According to HSE06 hybrid DFT, H at an interstitial site in amorphous In-Nb oxide (In:Nb = 5:1 at. ratio) (remark: a learned potential made the glass; not checked against measurements; the RPA puts such levels lower in energy; single trapped electrons weren't searched, and may be lower in hybrids) has an RMS deviation of the transition level E(+1/-1) from its site average (only the hydride considered at q = -1) of 0.19 eV.

At the PBEsol ΔSCF on r2SCAN geometries level, yttrium on the hafnium site adjacent to lanthanum on the hafnium site (Y_{Hf}–La_{Hf}) in HfZrO4 in Pc (polar orthorhombic phase, Hf and Zr in alternate (001) planes, charge 0, atom: Zr with 7 O at 2.04 to 2.51 Å, 3.7 Å from the defect) (remark: such values missed their lab check, which had only other elements) shows a ΔEB(Zr 3d) relative to the perfect crystal of 0.27 eV.

At the ωB97M-V/SMD//B3LYP-D4 with 12 explicit outer waters and a learned potential's vibrations level, the aqueous conversion of [Zn(C7H4O3)(H2O)4] (octahedral, singlet, ligand bound by 1 carboxyl O and 1 phenolic O) to [Zn(C7H5O3)(OH)(H2O)3] (trigonal bipyramidal, singlet, ligand bound by 1 carboxyl O, protonated at phenolic O) (balanced by liquid water; ligand, in any protonation state: salicylate) (remark: not checked against measurements; unsure by about 10 kJ/mol; a structure keeps a stray imaginary mode) shows a standard Gibbs energy difference (products − reactants) at 25 °C of 0.0 kJ mol⁻¹.

At the HSE06 ΔSCF on r2SCAN+rVV10 geometries level, a surface Hf atom (bonded to 5 F and 2 O, and to Cl of the adsorbate; 1.1 Å below the adsorbate-free surface's top heavy atom) beside intact adsorbed AlCl3 on surface-fluorinated (-111)-oriented monoclinic HfO2 (fluorine areal density 18.3 nm⁻²) (coverage 0.76 per nm²) (remark: its lab check passed, but had no case like this; the surface is metastable, as it has a lower form; its calibration, in a metal, may not carry over; a bond of the surface opens; less sure, as electrons probably drifted into a level that the hole pulls down; less sure for a transition metal in a compound) shows an EB(Hf 4f7/2) (adsorbate-free surface E_vac = 0, calibrated to one experimental line) of 26.09 eV.

At the optB88-vdW//rev-vdW-DF2 level, CH3CH2I(ads) → CH2CH2I(ads) + H(ads) on Ir(111) with 1.9 nm⁻² of preadsorbed hexafluoroacetylacetonate (1.61 nm² cell, hfac: hexafluoroacetylacetonate) (remark: the same calculation in rev-vdW-DF2 missed its lab check on clean surfaces' barriers) shows an activation energy (Ea) relative to the adsorbed reactant state of 0.89 eV and an ETS − E(separately adsorbed products) of 0.76 eV.

According to PBEsol ΔSCF on HSE06 geometries, a C atom (bonded to 1 C at 1.56 Å and 3 Si at 1.92 to 1.95 Å; 1.7 Å from the defect's centre; 5.5 Å into the 4H-SiC from the interface) at a Si vacancy (charge +1; spin moment 1 μB; 6.8 Å into the 4H-SiC from the interface) in a stack of SiO2/4H-SiC(11-20) (remark: atoms' shifts narrowly missed their lab check; one small model of the interface; atoms move off their sites) has an initial-state (IS) core-level shift ΔEIS of C 1s, with the mean binding energy inside defect-free 4H-SiC taken as zero of 1.14 eV and a screening contribution to the C 1s binding-energy shift, referenced to the average peak position inside the 4H-SiC without the defect of -0.11 eV.

According to rev-vdW-DF2, an ordered monolayer of the thiol C6H6S (R-SH → RS* + H*, R = phenyl, H* on a surface anion) on pristine (10-10) face of GaN (remark: not checked against measurements; a small difference, which magnifies errors) has a ΔE_rxn per additional molecule for a coverage change from 2.43 to 3.04 nm⁻² (exothermic if negative) of -2.2 eV and a ΔE_rxn per additional molecule for a coverage change from 3.04 to 4.06 nm⁻² (exothermic if negative) of -2.8 eV.

According to RPBE//rev-vdW-DF2, decomposition of adsorbed SiH(CH3)3 to adsorbed SiH(CH3)2 and adsorbed CH3 on Mo(110) with 8.0 preadsorbed Cl atoms per nm² (1.12 nm² cell) (remark: the barrier may be too high, as the path starts above the reactants' lowest state; the layer rearranges into a higher form than its reference, and a lower one may exist; the reactant is unbound in this method, so this means little) has an activation energy (Ea) relative to the adsorbed reactant state of 3.72 eV.

According to r2SCAN meta-GGA, an O atom (bonded to 3 In; 3.99 Å from the defect) at interstitial H (charge +1; as a hydroxyl; nearest metals In at 2.5 Å, In at 2.6 Å, In at 2.6 Å, In at 2.8 Å and In at 3.1 Å) in amorphous In-Ga-Zn oxide (In:Ga:Zn = 10:1:1) (remark: such values missed their lab check; a learned potential made the glass; includes a lasting rearrangement of the glass) has a ¹⁷O NMR quadrupolar coupling parameter C_Q of 3.15 MHz and an EFG asymmetry parameter η of 0.44.

At the r2SCAN with HSE06 band edges level, cadmium on the aluminum site (Cd_{Al}) in Al8SbAs7 in F-43m (an ordered alloy, on the 16e site with 3 As + 1 Sb neighbours at a mean 2.49 Å) (remark: a further charge may be stable; this method missed its lab check) shows a q_max (stable charge states) of 0.00 e and a q_min (lowest stable charge state) of -1 e.

At the HSE06-D3(BJ)//r2SCAN+rVV10 level, the reaction SiCl3* + H* → SiCl2* + HCl(g) (elimination from an adsorbed fragment; the group's Cl leaves with the other site's H) at two bonded surface atoms (Ge-SiCl3 and Ge-H) on otherwise H-passivated Ge(110) surface (1.36 nm² cell) (remark: not checked against measurements) shows an overall reaction energy to separated products, best site found of 2.39 eV.

According to r2SCAN meta-GGA, interstitial Na at the Te core of the Frank partial of interstitial type in CdTe in F-43m (Burgers vector 1/3⟨111⟩, line along ⟨110⟩, fault plane (111), lowest core structure found, one defect per 18.5 Å of line) (remark: this method missed its lab check in Si; the clean core has a lower form, which was corrected for; includes the potential of a charged line, which depends on the cell) has a dislocation binding energy for a Fermi level 0.27 eV above the valence band maximum, positive if attractive of 0.88 eV and a dislocation binding energy for a Fermi level 1.13 eV above the valence band maximum, positive if attractive of 1.64 eV.

At the harmonic transition-state theory on r2SCAN+rVV10//rev-vdW-DF2 level, Al(CH3CH(CH2)CH3)F* decomposition to AlF* and CH3CH(CH2)CH3* on the Al termination of NiAl(100) (remark: the same calculation in rev-vdW-DF2 missed its lab check on barriers; the saddle has no imaginary mode on a rigid slab; the barrier may be too low, as DFT didn't follow the whole path) shows a 200 °C forward rate constant, log10(k/s⁻¹) of 8.1, a 300 °C forward rate constant, log10(k/s⁻¹) of 8.8, a 400 °C forward rate constant, log10(k/s⁻¹) of 9.4 and a 300 °C reverse rate constant per site at unit coverages, log10(k/s⁻¹) of 5.4.

According to DFT-LDA, Zn-Zr co-doped wurtzite GaN with 8.33% Zn and 8.33% Zr on the cation sites ((0001) film at +2% biaxial strain, one quasi-random Ga40Zn4Zr4N48 cell) (remark: not checked against measurements) has a clamped static relative permittivity perpendicular to the c axis of 11.26 and a clamped static relative permittivity along the c axis of 14.17.

At the r2SCAN meta-GGA level, potassium on the zirconium site (K_{Zr}) in ZrN in Fm-3m (rich limits set by the pure elements or spontaneous vacancies, ignoring other compounds) (remark: not checked against measurements) shows a K impurity formation energy in the Zr-rich limit, referenced to bulk K of 3.82 eV and a K impurity formation energy in the N-rich limit, referenced to bulk K of 1.60 eV.

According to r2SCAN meta-GGA, zinc on the aluminum site adjacent to hafnium on the aluminum site (Zn_{Al}–Hf_{Al}) in corundum (Al2O3) (charge 0, atom: Zn with 6 O at 1.90 to 2.31 Å, part of the defect) has a QTAIM atomic charge of Zn in the ground state of 1.33 e.

At the HSE06 hybrid DFT level, a silicon vacancy adjacent to vanadium on the silicon site in 4H-SiC (in its lowest form at each charge) (remark: the spin is unsure; not checked against measurements) shows a charge-state -3 relaxation volume, Fermi level pinned to the valence band edge of 7.2 Å^3, a ΔV_rel (q = -3, EF = EC) of 6.0 Å^3, a formation energy shift per percent of tensile biaxial (001) strain, q = -3, at EF = EV of -172 meV/%, a minimum ∂E_form/∂ε over orientations, uniaxial tension along [100] with lateral relaxation, charge state -3, Fermi level at Ev of -95 meV/% and a maximum strain derivative of the defect formation energy over orientations, uniaxial tension along [100], charge state -3, Fermi level at the VBM of -52 meV/%.

At the r2SCAN+rVV10 level, the band of the C-H stretch of CH3 bonded to N (the 3rd highest in wavenumber of 3 such; one mode per cell) at the reacting site after the step Ti(NMe2)4 → Ti(NMe2)3* + NMe2* on Ru(0001), with a quarter layer of O in hcp hollows (2×2) (1.0 nm² cell) (remark: such values missed their lab check in r2SCAN+rVV10; the product may have lower forms) shows a harmonic normal-mode frequency of 2631 1/cm, a 0→1 transition wavenumber (Morse oscillator estimate) of 2450 1/cm and a harmonic frequency with H replaced by D of 1916 1/cm.

At the TASK level, Mg on In's site near the interface of amorphous Al2O3 on bixbyite In2O3(001) (3.8 Å into the bixbyite In2O3 from interface 1) (remark: one site in one model; a metastable level in HSE06; involves a charge at which the stack's own anions bond to each other; the same calculation in HSE06 missed its lab check) shows an ε(+1/0) − E_VBM of bixbyite In2O3 of 0.14 eV.

At the rev-vdW-DF2 level, the reaction CH3CHCH2* → CH2CHCH2* + H* on Si-terminated PtSi(011) (axes b < a < c) precovered with 15.8 Si per nm² (1.58 nm² cell) (remark: this method missed its lab check on clean surfaces' barriers; the surface itself rearranges; the barrier may be too high, as the path starts above the reactants' lowest state; the search may have missed a lower arrangement of the layer) shows an activation energy (Ea) relative to the adsorbed reactant state of 1.93 eV.

At the r2SCAN on r2SCAN+rVV10 geometries level, a surface Ge atom (bonded to Si and 2 Ge, and to Hf of the adsorbate; 0.2 Å below the adsorbate-free surface's top heavy atom) beside intact adsorbed HfCp(NMe2)3 on Si0.5Ge0.5(100)-p(2×2) (clean, asymmetric-dimer model) (coverage 0.82 per nm²) (remark: one random arrangement of the alloy; partly dissociated, with a bond stretched by over 18%; at best metastable, as a reacted form is lower) shows a Q_Bader of Ge (ground state) of -0.17 e and a final-state Bader charge of Ge, including the core-hole charge of -0.48 e.

According to r2SCAN meta-GGA, an O atom (bonded to 1 Ga and 2 Zn; 2.73 Å from the defect) at an O vacancy holding one H (charge -1; as H on metal; the missing O was bonded to 2 Ga and 1 Zn; nearest metals Ga at 1.8 Å, Ga at 1.9 Å, Ga at 3.1 Å, Ga at 3.1 Å and Zn at 3.3 Å) in a-GaZnO (Ga:Zn = 2:1) (remark: not checked against measurements; a learned potential made the glass; metals trap two of the electrons; without the cell's charged background, about 0.2 eV higher per unit of positive charge; with the core hole its sign may differ) has an initial-state contribution to the O 1s binding energy shift from the average over O atoms in the defect-free film of -0.76 eV and an initial-state oxygen 1s core-electron binding energy minus that of the same atom without the defect of 0.03 eV.

According to harmonic transition-state theory on optB88-vdW//rev-vdW-DF2, Ta(NH3)Br5* → TaBr5* + NH3* on the N-terminated ε-TaN(10-11) surface (remark: the same calculation in rev-vdW-DF2 missed its lab check on barriers; the path may rise further; only an estimate, as no saddle converged; a reactant or product has no intact minimum; further bonds break past the saddle) has a 200 °C forward rate constant, log10(k/s⁻¹) of 10.7, a 300 °C forward rate constant, log10(k/s⁻¹) of 11.0 and a 400 °C forward rate constant, log10(k/s⁻¹) of 11.3.

According to rev-vdW-DF2//r2SCAN+rVV10, the reaction CH3(g) + H* → CH4(g) (abstraction by a radical) at a surface In atom on H-covered InN(0001) (H on three top atoms in four, 1.30 nm² cell) (remark: r2SCAN+rVV10 missed its lab check on barriers; its electronic state is in doubt; no saddle was found) has an overall reaction barrier, maximum energy rise from any state to a subsequent state, including product desorption of 0.22 eV.

According to r2SCAN + transition-state theory with a kT/h prefactor, O vacancy close to the Ge(001)/GeO2 interface (2.1 Å into the amorphous GeO2 from interface 1, total charge 0, reaction: Ge-Ge + HF → Ge-F + H-Ge) (remark: one path at one site in one model; not checked against measurements) has a log10 of the ZPE-corrected reverse rate constant in s⁻¹ at 125 °C of -5.9 and a log10 of the ZPE-corrected reverse rate constant in s⁻¹ at 400 °C of 2.0.

According to CCSD(T)//ωB97X-D3(BJ), the gas-phase dissociative ionization e⁻ + SiPhF2 → SiF2 + Ph⁺ + 2 e⁻ (remark: not checked against measurements) has a thermochemical reaction threshold ΔE(0 K) of 10.41 eV.

At the rev-vdW-DF2 level, Ta(NMe2)5 adsorbed on bare Ta(110) (coverage 0.81 per nm², intact) (remark: the same calculation in r2SCAN+rVV10 missed its lab check; partly dissociated, with a bond stretched by over 18%; at best metastable, as a reacted form is lower in r2SCAN+rVV10) shows an adsorption energy (negative if bound) of -1.55 eV.

At the HSE06 hybrid DFT level, yttrium on the germanium site adjacent to phosphorus on the germanium site (Y_{Ge}–P_{Ge}) in alpha-quartz GeO2 (in its lowest form at each charge) (remark: not checked against measurements) shows a formation energy relative to the unstrained crystal at -1.5% hydrostatic volume strain, defect charge 0 of 63 meV, a formation energy relative to the unstrained crystal at +1.5% hydrostatic volume strain, defect charge 0 of -66 meV, a formation energy at -2% (001) biaxial strain relative to the unstrained crystal, q = 0 of 128 meV, a formation energy at +2% (001) biaxial strain relative to the unstrained crystal, q = 0 of -152 meV, a formation enthalpy change of the defect in charge state 0 with uniaxial loading along [100] to -1% strain, preferred orientation of -40 meV and a formation enthalpy change of the defect in charge state 0 with uniaxial loading along [100] to +1% strain, preferred orientation of -67 meV.

According to ωB97X-D3(BJ), the gas-phase insertion transition state [SiCl(CH3)3···SiF2]‡ leading to CH3SiCl(CH3)SiF2CH3 (singlet path) has a magnitude of ν_imag of 310 1/cm and a Σq_Hirshfeld (atoms of reactant 1) of 0.03 e.

At the HSE06 hybrid DFT level, an Al atom (bonded to 5 O at 1.78 to 1.96 Å; bonded to the added O; 1.7 Å into the amorphous Al2O3 from the interface at the Ga face (0001) of Al0.25Ga0.75N) at a Ga dangling bond (backed by three N) with added OH (charge 0; 0.3 Å into the amorphous Al2O3 from the interface at the Ga face (0001) of Al0.25Ga0.75N) in a stack of Al2O3 on Al0.25Ga0.75N(0001) (remark: one small model of the interface; the glass has partly ordered) shows a ground-state Al partial charge from intrinsic atomic orbitals of 1.31 e.

At the PBE0-D3(BJ)//ωB97X-D3(BJ) level, the gas-phase oxidative addition RhCl(CO) + HBr → RhHBrCl(CO) (remark: the same calculation in ωB97M-V missed its lab check on transition metals' reaction enthalpies) shows a molar reaction enthalpy ΔrH at T = 298 K of -115.7 kJ mol⁻¹.

According to HSE06 hybrid DFT, carbon at a substitutional site adjacent to bismuth at a substitutional site (C_{Si}–Bi_{Si}) in c-Si (charge 0, spin 1/2, about C3v symmetry, nucleus: Si with 3 Si at 2.33 to 2.34 Å and 1 Bi at 2.65 Å, 4.42 Å from the atom with the most spin, mean of 3 alike) (remark: the isotropic part lacks core polarization) has a smallest-magnitude principal value of the ²⁹Si hyperfine tensor of -14.3 MHz, an intermediate-magnitude principal value of the ²⁹Si hyperfine tensor of -14.9 MHz and a largest-magnitude principal component of A(²⁹Si) of -40.0 MHz.